DFT results

compound; symmetry; case; theory; remark; magnetic moment [μ_B/atom]
(001)-oriented Hf2CoNi6 surface; C2/m, no. 12; 5.9-Å-thick slab; r²SCAN; -; 0.23
Mg2ZnNiF8; P-1, no. 2; -; r²SCAN; -; 0.17
(001)-oriented AgFeO2 surface; C2/c, no. 15; 5.0-Å-thick slab; r²SCAN; -; 0.77
IrCo6Ni5; Immm; -; GGA-PBEsol; -; 1.14
RhCo3; P6_3/mmc, no. 194; -; PBEsol+SOC; -; 1.40
Fe6Cr2MoMn3; Immm; -; AM05; -; 1.22
Pd2NiF8; C2/m; -; r²SCAN; "not the ground state; doubtful"; 0.21
Ru3CoNiAl5; P4mm; (110) surface, 4.2 Å film; r²SCAN; -; 0.20
Sc2V2O7; C2/m; (010) surface, 4.4 Å film; r2SCAN+SOC; -; 0.18
Fe2Co2Ni; R3m; (11-20) surface, 7.4 Å film; HSE; -; 2.24
MnReIr8; P4/m, no. 83; -; LDA; -; 0.23
(001)-oriented Ba2MnO4 surface; I4/mmm, no. 139; 13.1-Å-thick slab; HSE; not the ground state; 0.43
Mn4FePtNi4; -; (110) thin film, approximately 9 Å thick, indexed in the ordered unit cell, with Pd on the outermost Mn sites; GGA-PBEsol; -; 1.71
brucite-type H2CoO2; -; -; r2SCAN+rVV10; -; 0.60
(110)-oriented Rh2NiGe surface; Fm-3m, no. 225; 8.3-Å-thick slab; SOGGA; -; 0.31
(110)-oriented Co3Pt5 surface; P4/mmm, no. 123; 7.6-Å-thick slab; BEEF-vdW; -; 0.97
(001)-oriented MnNiGe surface; Pnma, no. 62; 7.0-Å-thick slab; r²SCAN; -; 1.28
(10-11)-oriented Ni4Zn surface; R-3m, no. 166; 4.3-Å-thick slab; HISS; doubtful: the cells may be in different spin or electronic states, so their differences needn't come from the stated change; 0.73
CuS2C2O6F6; P-1; sheet, 1 layer; LDA; -; 0.00
(11-20)-oriented CsReF6 surface; R-3, no. 148; 8.0-Å-thick slab; HISS; -; 0.25
Cr2Ag2SbS6; C2/m, no. 12; -; PBEsol+U+SOC; -; 0.45
GdPtSi; -; (110) thin film, ≈7 Å thick, Pt → Ni substitution at the outermost Pt sites; HSE; -; 2.48
(100)-oriented CaRhCoP2 surface; I-4m2, no. 119; 3.9-Å-thick slab; r²SCAN; -; 0.00
(110)-oriented CrAl surface; Imma, no. 74; 6.1-Å-thick slab; r²SCAN; doubtful; 0.45
(110)-oriented Fe5Si surface; P4/mmm, no. 123; 7.9-Å-thick slab; HSEsol; -; 2.31
(110)-oriented ScHfRhCo surface; F-43m, no. 216; 6.7-Å-thick slab; GGA-PBEsol; -; 0.00
MgMn2Cl6; C2/m, no. 12; -; LDA; not the ground state; 1.11
Mn6BGe2; P-62m, no. 189; -; LDA; -; 1.65
Y2Co2IrRh; C2/m, no. 12; -; GGA-PBEsol; not the ground state; 0.23
(110)-oriented YNpSb2 surface; P4/mmm, no. 123; 6.1-Å-thick slab; HSE; -; 0.99
(111)-oriented Co surface; Fm-3m, no. 225; 8.0-Å-thick slab; HSE; -; 1.89
(110)-oriented FeCo5 surface; P4/mmm, no. 123; 6.9-Å-thick slab; rev-vdW-DF2; -; 1.83